DFT results

Q: What does PBEsol give for niobium dioxide (space group Cmcm) (remark: doubtful: two programs disagree under PBEsol)?
A: The formation energy is -2.4 eV per atom.
Experimentally, NbO2 (tetragonal, I41/a) has a formation enthalpy of -807 kJ/mol (298 K).

Q: What does HSE06 give for a neutral copper-on-aluminum antisite (Cu_Al) (12-fold site) in IrCu2Al4 (space group Cmmm) (28-atom cell, chemical potentials of the pure elements) (remark: doubtful: it includes the strain energy of another functional's geometry)?
A: The defect formation energy is 0.8 eV.

Task: estimate the HSE06 result for N substituting for O in AgCu2O4 (space group C2/c) (1 in 16).
Answer: ΔE_sub 3.3 eV

Q: What does r2SCAN give for a neutral vacancy on the phosphorus sublattice (V_P) (site 4 of 5) in In5GaP5As (space group Pmm2) (24-atom cell, chemical potentials of the pure elements) (remark: doubtful)?
A: The defect formation energy is 3.0 eV.

Task: estimate the BEEF-vdW result for neutral interstitial barium (Ba_i) in Ba5Ag3 (space group Fmmm) (supercell of 32 atoms).
Answer: density of states N(E) averaged over approximately EF ± 0.4 eV 1.032 states/eV per atom

Q: What does PBEsol give for Sc2Ni2BiSb (space group R3m)?
A: The single-crystal elastic constant C13 is 65.59 GPa, the single-crystal elastic constant C33 is 190.6 GPa, the single-crystal elastic constant C44 is 68.27 GPa and the Poisson's ratio (Voigt–Reuss–Hill average) is 0.245.

Task: estimate the r2SCAN result for Zn6Sb3AsO12 (space group Pc).
Answer: formation energy -1.5 eV per atom

Task: estimate the PBEsol result for copper at the silver position (Cu_Ag) in SrAgAl6 (space group P4/mmm) (1-in-4 replacement).
Answer: ΔE_sub -0.3 eV

Q: What does PBEsol give for zinc at the cadmium position (Zn_Cd) (next to 3 S and 3 Se) in PbCd4S3Se2 (space group C2/m) (1-in-12 replacement)?
A: The calculated largest gap near EF is 0.305 eV and the calculated occupied-unoccupied gap is 0.305 eV.

Task: estimate the HSE06 result for Cd2HgS2Se (space group I-4m2).
Answer: calculated largest gap near EF 1.280 eV and calculated occupied-unoccupied gap 1.280 eV

Task: estimate the WC result for silicon at the germanium position (Si_Ge) in thortveitite-type indium germanate (space group C2/m) (10% Si substitution).
Answer: calculated largest gap near EF 2.030 eV and calculated occupied-unoccupied gap 2.030 eV
In the lab, undoped In2Ge2O7 (C2/m) shows a band gap of 4.43 eV.

Q: What does r2SCAN+D3(BJ)-ATM give for bismuth at the silicon position (Bi_Si) in Mg2SiTe4 (space group I-42m) (1-in-8 replacement)?
A: The calculated largest gap near EF is 1.211 eV and the calculated occupied-unoccupied gap is 0.316 eV.

Q: What does HSE03 give for Zr9Mo3PdRh5 (space group P312) (well-separated dopants) (remark: doubtful: it includes the strain energy of another functional's geometry)?
A: The pairwise interaction energy ΔE_int (positive = repulsive) is -0.172 eV.

Task: estimate the SCAN result for Zr3O2 (space group R-3c).
Answer: density of states N(E) averaged over approximately EF ± 0.4 eV 0.265 states/eV per atom

Task: estimate the r2SCAN+SOC result for a neutral vacancy on the germanium sublattice (V_Ge) (site 1 of 2) in Y2Ge (space group P31m) (supercell of 27 atoms).
Answer: density of states N(E) averaged over approximately EF ± 0.4 eV 1.153 states/eV per atom

Task: estimate the PBEsol result for Cs2Cu2SSe (space group Amm2).
Answer: lowest Γ-point phonon frequency excluding acoustic modes (imaginary reported as negative) 26.30 1/cm

Q: What does Stillinger-Weber (force field) give for a (11-20) slab of Cd3Zn2SeTe4 (space group R3m) (8.8 Å thick)?
A: The surface energy σ is 0.7 J m⁻².

Task: estimate the PBEsol result for cadmium at the niobium position (Cd_Nb) in diniobium carbide (space group P-3m1) (1-in-18 replacement).
Answer: density of states N(E) averaged over approximately EF ± 0.4 eV 0.478 states/eV per atom

Q: What does HISS give for BaYCuSe3 (space group P21/m)?
A: The me* is 0.46 m0.

Q: What does PBEsol give for V5W4Cr (space group P4/mmm)?
A: The density of states N(E) averaged over approximately EF ± 0.2 eV is 0.835 states/eV per atom.

Q: What does PBEsol give for gadolinium phosphide (space group Fm-3m)?
A: The magnetic moment per atom is 3.5 Bohr magnetons per atom.

Q: What does HSE06 give for a (110) slab of Hf5Se4 (space group I4/m) (14.6 Å thick) (remark: doubtful: it includes the strain energy of another functional's geometry)?
A: The surface energy σ is 0.6 J m⁻².

Task: estimate the HISS result for Au5Ag2In3 (space group C2/c).
Answer: density of states N(E) averaged over approximately EF ± 0.4 eV 0.240 states/eV per atom

Task: estimate the optB88-vdW result for a (010) slab of Ti4TaRu (space group C2/m) (6.7 Å thick).
Answer: work function 4.1 eV

Q: What does HSE12 give for selenium at the tellurium position (Se_Te) in Pt2AuTe3 (space group P-3m1) (1-in-18 replacement)?
A: The density of states N(E) averaged over approximately EF ± 0.4 eV is 0.252 states/eV per atom.

Q: What does r2SCAN give for VMnCo2 (space group Fm-3m)?
A: The density of states N(E) averaged over approximately EF ± 0.4 eV is 0.572 states/eV per atom, the spin polarisation of the electronic states near the Fermi level is 70.89 % and the maximum site-projected spin moment is 3.440 μ_B.

Q: What does PET-OMat-S (machine-learned potential) give for Ba2TiS3Se (space group Immm)?
A: The Voigt–Reuss–Hill shear modulus is 25.92 GPa, the VRH-averaged elastic modulus E is 66.85 GPa, the Poisson's ratio (Voigt–Reuss–Hill average) is 0.290, the aggregate compressional wave velocity VP is 4.477 km s⁻¹, the transverse acoustic velocity vT in polycrystalline form is 2.436 km s⁻¹ and the Debye temperature from elastic constants is 269.6 K.

Q: What does PBEsol give for InGa4P2N2Sb (space group Imm2) (remark: doubtful: the cell and its end members may not have kept one structure)?
A: The mixing energy relative to InGa4P4Sb and InGa4N4Sb in the Imm2 structure is 109.3 meV/atom.

Q: What does MACE-MPA-0 (machine-learned potential) give for Ca3Bi3As2PSe3 (space group Cm)?
A: The Debye temperature from elastic constants is 243.4 K.

Q: What does TASK give for KNa2AsI6 (space group R3)?
A: The calculated largest gap near EF is 3.265 eV and the calculated occupied-unoccupied gap is 3.265 eV.

Task: estimate the PBEsol result for a neutral vacancy on the tellurium sublattice (V_Te) (site 6 of 7) in MgCd5ZnTe7 (space group R3m) (supercell of 42 atoms).
Answer: calculated largest gap near EF 0.822 eV and calculated occupied-unoccupied gap 0.822 eV

Q: What does PBEsol give for a neutral calcium-on-lanthanum antisite (Ca_La) in Ca2LaAlN (space group P4/mmm) (30-atom cell, chemical potentials of the pure elements)?
A: The defect formation energy is 0.4 eV.